Computed values

compound; system; functional; remark; result
amorphous In-Ga-Zn oxide (In:Ga:Zn = 1:4:1); "O atom (bonded to 1 In, 1 Ga and 2 Zn; 3.13 Å from the defect) at an O vacancy (charge +2; the missing O was bonded to 1 In, 1 Ga and 1 Zn; nearest metals Ga at 2.0 Å, Zn at 2.3 Å, In at 2.8 Å, Ga at 3.1 Å and Zn at 3.1 Å)"; LAK on r²SCAN geometries; "such values missed their lab check; a learned potential made the glass; includes a lasting rearrangement of the glass"; ¹⁷O C_Q 0.70 MHz
a-InGaZnO (In:Ga:Zn = 2:1:2); "O atom (bonded to 2 In and 2 Zn; 3.82 Å from the defect) at an O vacancy (charge +2; the missing O was bonded to 2 In, 1 Ga and 1 Zn; nearest metals Ga at 1.6 Å, Zn at 1.9 Å, In at 2.5 Å, In at 2.7 Å and In at 3.3 Å)"; r²SCAN; "such values missed their lab check; a learned potential made the glass; includes a lasting rearrangement of the glass"; "¹⁷O C_Q -3.44 MHz; quadrupolar asymmetry parameter ηQ 0.18"
amorphous gallium-zinc oxide (5:1 Ga:Zn); "O atom (bonded to 3 Ga; 3.88 Å from the defect) at an O vacancy holding one H (charge +1; as H on metal; the missing O was bonded to 2 Ga and 1 Zn; nearest metals Ga at 1.8 Å, Ga at 2.2 Å, Zn at 2.4 Å, Ga at 2.9 Å and Ga at 3.1 Å)"; LAK on r²SCAN geometries; "such values missed their lab check; a learned potential made the glass"; ¹⁷O C_Q 5.66 MHz
amorphous gallium-zinc oxide (1:2 Ga:Zn); O atom (bonded to 2 Ga and 1 Zn at 1.81 to 1.97 Å), defect-free, quenched sample 3; r²SCAN with semicore states; "such values missed their lab check; a learned potential made the glass; the sign means little, as η is near 1"; ¹⁷O C_Q -5.20 MHz
a-InGaZnO (In:Ga:Zn = 3:2:1); "O atom (bonded to 2 Ga and 1 Zn; 3.22 Å from the defect) at interstitial H (charge -1; as a hydroxyl; nearest metals In at 2.6 Å, Ga at 2.6 Å, In at 2.6 Å, In at 2.6 Å and Ga at 2.9 Å)"; r²SCAN; "such values missed their lab check; a learned potential made the glass; it may ionize in a larger cell; metals trap two of the electrons, and in HSE06 such forms are almost never as stable as charge +1"; "¹⁷O C_Q 5.70 MHz; quadrupolar asymmetry parameter ηQ 0.68"
amorphous In-Zn oxide (In:Zn = 5:1); "O atom (bonded to 2 In and 1 Zn; to 3 In and 1 Zn without the defect; 1.68 Å from the defect) at interstitial H (charge -1; as a hydroxyl; nearest metals Zn at 2.4 Å, In at 2.6 Å, In at 2.9 Å, In at 3.0 Å and In at 3.0 Å)"; HSE06 on r²SCAN geometries; "such values missed their lab check; a learned potential made the glass; the structure isn't a minimum in HSE06; it may ionize in a larger cell; metals trap two of the electrons, and in HSE06 such forms are almost never as stable as charge +1; includes a lasting rearrangement of the glass"; ¹⁷O C_Q -3.19 MHz
amorphous In-Ga oxide (In:Ga = 2:1); "O atom (bonded to 3 In and 1 Ga; 3.77 Å from the defect) at an O vacancy holding one H (charge +1; as H on metal; the missing O was bonded to 2 In and 1 Ga; nearest metals In at 1.9 Å, Ga at 2.0 Å, In at 2.5 Å, In at 3.4 Å and In at 3.4 Å)"; HSE06 on r²SCAN geometries; "such values missed their lab check; a learned potential made the glass"; ¹⁷O C_Q -2.28 MHz
a-InGaZnO (In:Ga:Zn = 4:1:1); "O atom (bonded to 3 In and 1 Zn; 3.66 Å from the defect) at an O vacancy (charge 0; the missing O was bonded to 4 In; nearest metals In at 1.8 Å, In at 2.1 Å, In at 2.2 Å, In at 2.8 Å and In at 3.5 Å)"; r²SCAN; "such values missed their lab check; a learned potential made the glass; includes a lasting rearrangement of the glass"; "¹⁷O C_Q -3.62 MHz; quadrupolar asymmetry parameter ηQ 0.78"